DFT results

Formula & Space group & System & Functional & Remark & Result \\
\hline
Ruddlesden-Popper Ba2TiO4 & - & (001) film at +2% biaxial strain, space group Cmcm & HSE06 on r2SCAN+rVV10 geometries & not checked against measurements & theoretical band gap 3.91 eV \\
H-covered Si(001)-2×1 & - & band of the bend of SiH bonded to Ge and two Si (2 modes per cell) at the reacting site after the step H* + H* → H2(g) (with one atom from each of two neighbouring top atoms that aren't dimerised (SiH-H and GeH-H); each site atom also has an outer H), 2.4 nm² cell & r2SCAN+rVV10 & the product may have lower forms & lowest harmonic frequency in the band 611 cm^-1; maximum harmonic wavenumber among the band's modes 625 cm^-1 \\
ferroelectric orthorhombic (Pca2_1) Hf$_{0.5}$Zr$_{0.5}$O$_2$(001) sandwiched between short-circuited W(001) electrodes & - & sharp-interface monodomain model, 8 cation planes, ordered alloy supercell, W (bcc, Im-3m) strained to the film's in-plane cell, cubic fluorite reference for P & TASK on r2SCAN+rVV10 geometries & the same calculation in HSE06 missed its lab check; the electrode is strained by up to 5.2% & electron Schottky barrier height with polarization pointing away from the interface 1.72 eV; n-type SBH (polarization into the interface) 1.96 eV; hole Schottky barrier height with polarization pointing away from the interface 3.62 eV; Φ$_p$ (P pointing toward the interface) 3.38 eV \\
second transition state in the aqueous cleavage of the Si-Si bond of SiH3-SiH3 (a cluster model of silicon) by water (helped by F⁻) & - & 3 further explicit waters, etchant at 1 mol/L, direct path with no adduct; at this point: 3 H transfers & ωB97M-V/SMD//B3LYP-D4 & - & charge of the central Si in Knizia's intrinsic atomic orbital scheme 1.01 e; leaving Si atom charge (IAO) -0.05 e \\
amorphous Al2O3 with 7.2 OH per nm² & - & inhibitor layer of methanesulfonic acid (bound by MeSO3H + OH* → CH3SO3* + H2O), 1.11 nm² cell & ωB97M-V//r2SCAN+rVV10 & r2SCAN+rVV10 missed its lab check on layers' densities and losses; one patch of a glass that a learned potential made; the slab has a lower form & saturation coverage θ$_{sat}$ (filled until no sites remain or further molecules gain over 1.0 eV less than the first) 3.6 molecules per nm² \\
isolated system of one neutral lithium atom and one neutral selenium atom & - & Φ = V/V$_C$, with V$_C$ the bare-nucleus Coulomb repulsion, lowest electronic state found & scalar-relativistic r2SCAN & not checked against measurements & Coulomb screening function at an internuclear distance of 0.1 Å 0.489; Coulomb screening function at an internuclear distance of 0.125 Å 0.425; Coulomb screening function at an internuclear distance of 0.15 Å 0.369; Coulomb screening function at an internuclear distance of 0.2 Å 0.281; Coulomb screening function at an internuclear distance of 0.25 Å 0.218; Coulomb screening function at an internuclear distance of 0.3 Å 0.174 \\
tetragonal TaSiAs & P4/nmm, No. 129 & crystal structure from r2SCAN & HSE06 & - & areal ballistic conductance for transport normal to the (001) plane 0.229 ×10¹⁵ S/m²; areal ballistic conductance for transport normal to the (100) plane 0.234 ×10¹⁵ S/m²; areal ballistic conductance for transport normal to the (110) plane 0.228 ×10¹⁵ S/m²; areal ballistic conductance for transport normal to the (101) plane 0.242 ×10¹⁵ S/m²; areal ballistic conductance for transport normal to the (111) plane 0.237 ×10¹⁵ S/m² \\
tBuOH adsorbed on bare monoclinic HfO2(-111) & - & coverage 0.76 per nm², reacted: split into C4H9O (on Hf) and H (on O), 1 O-H bond opened & HSE06-D3//r2SCAN+rVV10 & other products may be lower & reaction energy for chemisorption from the gas, with reaction at the surface (negative = exothermic) -1.98 eV \\
N vacancy near the interface of Si$_3$N$_4$ on the polar faces of GaN & - & 1.2 Å into amorphous Si$_3$N$_4$ from interface 1 (Ga face, (0001), of GaN), site bonded to 1 Ga + 2 Si & HSE06 & one site in one model; this method missed its lab check & one third of the trace of the 29Si hyperfine tensor A, atom with the most spin, charge state 0 -605.1 MHz \\
amorphous SiO2 & - & reaction Si-O + H2S → Si-SH + H-O of one molecule with one Si-O bond, at one 1.62 Å bond picked as typical, with the attacked Si bonded to 4 O, and the leaving O to 2 Si at an angle of 142° to the bond & r2SCAN+rVV10 & this method missed its lab check on reaction energies; a learned potential made the glass & ΔG$_{rxn}$ (25 °C, each gas at 1 bar) 2.07 eV; ΔG$_{rxn}$ (400 °C, each gas at 1 bar) 2.68 eV; ΔG$_{rxn}$ (900 °C, each gas at 1 bar) 3.42 eV \\
Gd,Si-codoped polar orthorhombic (Pca2_1) HfO$_2$ with Gd on 6.25% and Si on 3.12% of the cation sites and compensating vacancies on 1.56% of the O sites & - & zero stress, single Hf$_{29}$Gd$_2$SiO$_{63}$ SQS, single domain, axis 1 ∥ long axis, axis 3 ∥ P (fluorite reference) & r²SCAN & not checked against measurements & piezoelectric modulus d$_{33}$ -0.9 pm/V; piezoelectric modulus d$_{31}$ -2.1 pm/V; piezoelectric modulus d$_{32}$ -1.5 pm/V; piezoelectric modulus d$_{15}$ 0.1 pm/V; piezoelectric modulus d$_{24}$ 9.5 pm/V; effective thin-film piezoelectric constant d33,f, clamped in plane, along c -1.97 pm/V \\
MoOBr$_2$(ads) → MoBr$_2$(ads) + O(ads) on Si-terminated Mo$_3$Si(110) & - & - & r2SCAN+rVV10//rev-vdW-DF2 & this method puts whole depositions too far uphill & reaction energy with each species adsorbed separately 0.18 eV \\
orthorhombic Si$_2$ON$_2$ & Cmc2$_1$, No. 36 & $\mathrm{Cd_{Si}}$, dopant-favourable growth limit, (Δμ_Cd, Δμ_Si) = (0, -1.69) eV with respect to the elements & r2SCAN with HSE06 band edges & not converged with the cell's size; not checked against measurements & formation energy at the VBM for charge state -2 11.39 eV; formation energy with the Fermi level at midgap 4.77 eV \\
interstitial H in amorphous InGaZnO4 & - & 168-atom sample no. 7 & HISS + transition-state theory with r2SCAN prefactors & a learned potential made the glass; the activation energy is too high, to judge by measurements & log D (base 10, D in cm²/s) for the +1 charge state at 100 °C -16.7; log D (base 10, D in cm²/s) for the +1 charge state at 200 °C -13.6; log D (base 10, D in cm²/s) for the +1 charge state at 300 °C -11.7; log D (base 10, D in cm²/s) for the +1 charge state at 400 °C -10.3 \\
isolated system of one neutral sulfur atom and one neutral tin atom & - & lowest state found, referenced to the free atoms & scalar-relativistic Hartree-Fock & not checked against measurements & interaction energy at a separation of 0.25 Å 8477.3 eV; interaction energy at a separation of 0.3 Å 5665.3 eV; interaction energy at a separation of 0.35 Å 3901.8 eV; interaction energy at a separation of 0.4 Å 2738.5 eV; interaction energy at a separation of 0.45 Å 1981.5 eV; interaction energy at a separation of 0.5 Å 1474.0 eV \\
amorphous In-Ga-Zn oxide (In:Ga:Zn = 1:3:2) & - & Ga atom (neighbours O at 1.84, 1.84 and 1.90 Å; H at 1.58 Å; nearest metal In at 3.00 Å; 1.58 Å from the defect) at an O vacancy holding one H (charge -1; as H on metal; the missing O was bonded to 2 In and 1 Ga; nearest metals In at 1.4 Å, In at 1.8 Å, Ga at 2.3 Å, Zn at 3.4 Å and Zn at 3.4 Å) & r²SCAN & such values missed their lab check; a learned potential made the glass; metals trap two of the electrons, and in HSE06 such forms are almost never as stable as charge +1 & NQCC C_Q for Ga-71 -16.2 MHz; asymmetry parameter of the nuclear quadrupole interaction 0.85 \\
aqueous cleavage of the In-N bond of [In(OH)3-NH2]⁻ (a cluster model of InN in an alkali) by F⁻ & - & 3 additional explicit water molecules, 1 M etchant, pathway in which the metal first binds the incoming group & ωB97M-V/SMD//B3LYP-D4 & this method missed its lab check; continuum solvation is poor at so high a charge; the metal has fewer neighbors than in many solids, so may react far more easily than its film; the metal may hold too few waters; ωB97M-V's barriers on metals are below measured ones & Gibbs energy of activation at 25 °C taken as the largest increase from the reactants or any preceding minimum 26.7 kJ/mol; common logarithm of the transition-state theory (TST) rate per bond per second in 1 molar etchant at 25 °C 8.1 \\
NP-LaPdSn & - & structure optimized with r2SCAN, axes chosen so that c > a > b & LAK & - & areal ballistic conductance for transport normal to the (001) plane 0.295 ×10¹⁵ S/m²; areal ballistic conductance for transport normal to the (100) plane 0.316 ×10¹⁵ S/m²; areal ballistic conductance for transport normal to the (010) plane 0.454 ×10¹⁵ S/m²; areal ballistic conductance for transport normal to the (110) plane 0.416 ×10¹⁵ S/m²; areal ballistic conductance for transport normal to the (101) plane 0.321 ×10¹⁵ S/m²; areal ballistic conductance for transport normal to the (011) plane 0.428 ×10¹⁵ S/m² \\
gas-phase reaction Ca(OEt)2 → Ca(OEt) + OEt & - & - & PBE0-D3(BJ) & - & initial-state Ca-O bond length for the ligand that is lost 2.025 angstrom; total Wiberg-Mayer bond index to the leaving ligand 0.35; inverse compliance constant of the breaking bond 236 N/m; Bader charge of the leaving ligand in the reactant -0.82 e; D$_e$ to unrelaxed fragments 392 kJ/mol \\
3-layer stack of MoSi2N4 in AbBcBbA CaAbAaC AbBcBbA stacking & - & site order: bottom to top, uppercase = anion & rev-vdW-DF2 & not checked against measurements & site-averaged electrostatic potential difference φ_2 − φ_1 (layers indexed bottom to top) -128.3 mV; site-averaged electrostatic potential difference φ_3 − φ_2 (layers indexed bottom to top) 128.3 mV \\
antipolar orthorhombic (Pbca) ZrO2 with Ge on 6.25% of the cation sites & - & clamped to the polar phase's (111) plane at 0% biaxial strain, in its own lowest orientation, one quasi-random Zr30Ge2O64 cell & r2SCAN+rVV10 & - & ECN(Ge) 5.3; average length of bonds to Ge 1.917 angstrom; ECN(Zr) 6.8; average length of bonds to Zr 2.151 angstrom; ECN(O) 3.3; average length of bonds to O 2.129 angstrom \\
CH adsorbed on Co/Si-terminated CoSi2(110) & - & - & rev-vdW-DF2 & this method missed its lab check & reaction energy of formation from gaseous CH$_4$ and gaseous H$_2$ 1.05 eV \\
monoclinic AuAl & P2$_1$/m, No. 11 & Au randomly substituted for Al, 6.0 defects per 100 lattice sites, i.e. 12% of the Al sublattice, static lattice, directionally averaged & PBEsol + Kubo-Greenwood & not checked against measurements; the perfect host distorts too; a cell changed shape, which a film might not allow & residual resistivity ρ$_0$ 26.7 μΩ·cm; specific residual resistivity of the defects ρ$_0$/c 4.5 μΩ cm per % of sites \\
ionizing collision of an electron with a free CaI molecule yielding Ca + I⁺ + 2e & - & - & r2SCAN-D4//ωB97X-D3(BJ) & not checked against measurements & 0 K thermochemical limit for the reaction 13.57 eV \\
MoO2Cl2 adsorbed on Mo/Si-terminated tetragonal MoSi2(110) & - & - & r2SCAN+rVV10//rev-vdW-DF2 & the same calculation in rev-vdW-DF2 missed its lab check & surface binding energy of the adsorbate, E$_b$ (negative if bound) -3.93 eV; ΔE$_{form}$ (ref. Mo(s), HCl(g), H$_2$O(g), H$_2$(g)) -4.25 eV \\
hydroxylated wurtzite ZnO(0001), with 5.6 bridging OH per nm² & - & Al atom (in C2H6Al; bonded to 2 C, and to 2 O of the surface) of reacted AlMe2Cl (split into C2H6Al (on O) and Cl (on Zn)), coverage 0.92 per nm² & PBEsol ΔSCF on r2SCAN+rVV10 geometries & its lab check passed, but had no case like this; the slab has an unscreened polarization field; the slab's own field lowers the top's lines by roughly 0.2 eV against the substrate's; its calibration, in a metal, may not carry over; other products may be lower & Al 2p3/2 binding energy (referenced to the vacuum level of the adsorbate-free surface, calibrated to one measured line) 75.87 eV \\
gaseous InOF & - & name: fluorooxoindium & ωB97M-V//ωB97X-D3(BJ) & not checked against measurements & vertical ionisation energy (VIE) 9.90 eV; adiabatic ionisation potential (AIP) 9.68 eV; vertical electron affinity (VEA) 1.06 eV; adiabatic electron affinity 2.06 eV \\
the gas-phase reaction ZnMe(NEt2) → ZnMe(NHEt) + C2H4 & - & - & r2SCAN-D4//PBE0-D3(BJ) & not checked against measurements & Δ‡H at 298 K (one step) 256.1 kJ/mol \\
the gas-phase dissociative ionization e⁻ + FeCpH(CO)2 → FeCpH(CO)⁺ (rearranged) + CO + 2 e⁻ & - & - & r2SCAN-D4//ωB97X-D3(BJ) & not checked against measurements & 0 K thermochemical limit for the reaction 9.63 eV \\
gas-phase protolysis Mo(CH2CHCH2)Cp(CO)2 + CH3OH → Mo(CH2CHCH2)(CH3O)(CO)2 + CpH & - & - & ωB97X-D3(BJ) & - & length of the newly formed Mo–O bond in the first product 1.88 angstrom; Mo-O Mayer BO (bond formed, product 1) 0.88; Hirshfeld stockholder charge on the first product's molybdenum atom 0.54 e; d(H–C) of the new bond in the second product 1.11 angstrom; second-product Mayer bond order for the newly created H–C bond 0.92 \\
amorphous In-Ga-Zn oxide (In:Ga:Zn = 10:1:1) & - & In atom (neighbours O at 2.06, 2.09, 2.10 and 2.18 Å; nearest metal In at 3.20 Å; 2.05 Å from the defect) at an O vacancy (charge +1; the missing O was bonded to 3 In; nearest metals In at 1.7 Å, In at 2.1 Å, In at 2.7 Å, In at 3.0 Å and In at 3.5 Å) & LAK on r2SCAN geometries & not checked against measurements; a learned potential made the glass; the structure isn't a minimum in HSE06; the isotropic part lacks core polarization; this form is never the stable one in HSE06 & A$_{iso}$(¹¹⁵In) 265 MHz; smallest-magnitude eigenvalue of the In-115 hyperfine matrix 221 MHz; ¹¹⁵In hyperfine coupling tensor principal component (intermediate in magnitude) 226 MHz; principal hyperfine parameter A$_{ii}$ of ¹¹⁵In (largest in magnitude) 348 MHz \\
the aqueous equilibrium [Ni(H2O)6]²⁺ + C6H5O⁻ ⇌ [Ni(C6H5O)(H2O)5]⁺ + H2O & - & ligand, in any protonation state: phenolate & PBE0-D3(BJ)/SMD//B3LYP-D4 with no outer waters & the same calculation in ωB97M-V/SMD missed its lab check; the method's mean absolute error on like measurements is 8.8 log units & log10 of the association constant at 25 °C 8.1 \\